First-principles data

PBE predicts that the (111) facet of LaIn3 (Pm-3m, no. 221) (5.4 Å thin film) has a DOS within ~0.2 eV of E_F of 0.530 states/eV per atom.
PBE predicts that the point defect V_Sc⁰ (site 3 of 4) in GaSc2N3 (P3m1, no. 156) (supercell size: 36 atoms) has an average displacement of first-nearest-neighbor atoms away from the defect site of 0.097 Å and a maximum host-atom displacement of 0.192 Å.
MACE-MPA-0 (machine-learned potential) predicts that the (11-20) facet of MgZn3S2Se2 (P3m1, no. 156) (6.0 Å thin film) has a surface energy σ of 0.4 J/m².
MACE-MPA-0 (machine-learned potential) predicts that the (010) facet of Ta2O5 (Cmmm, no. 65) (6.5 Å thin film) has a surface energy σ of 0.7 J/m².
PBE+D3(BJ) gives the (010) facet of Ba3Zn2As4 (C2/m, no. 12) (4.5 Å thin film) an electron affinity (EA) of 2.3 eV.
LDA predicts that the (11-20) facet of WC-type VN (5.4 Å thin film) has a DOS within ~0.2 eV of E_F of 0.744 states/eV per atom.
PBEsol gives the (110) surface of TaW2Mo2 (I4/mmm) (9.0 Å film) a DOS within ~0.2 eV of E_F of 0.737 states/eV per atom.
r2SCAN predicts that Zr3TiC4 (Pm-3m) has a unit-cell edge length a of 4.634 Å.
PBE+D3(BJ) predicts that BiSbSeTe2 (R3m, no. 160) has a computed band gap of 0.2 eV.
PBEsol gives In5GaAs6 (Cm, no. 8) an atomic volume of 27 Å³/atom.
PBE predicts that the (110) facet of GeSiO4 (C222_1, no. 20) (10.0 Å thin film) has an ionization potential of 8.1 eV.
PET-OMAD-S+D3(BJ) (machine-learned potential) gives the point defect V_Hg⁰ in ZnHgSeTe (R3m, no. 160) (28-atom cell, μ_i = μ_i(pure element)) an E_f of 0.4 eV.